First-principles data

With r²SCAN, we obtain for La4O4TeS in Cmmm, no. 65 ((100) plane strained biaxially by -0.8%) (remark: without LO-TO splitting) a top zone-centre optical mode of 544 cm⁻¹.

With GGA-PBEsol, we obtain for nickel monoboride in Cmcm, no. 63 (-4.5% axial strain in the [010] direction) (remark: without LO-TO splitting) a top zone-centre optical mode of 812 cm⁻¹.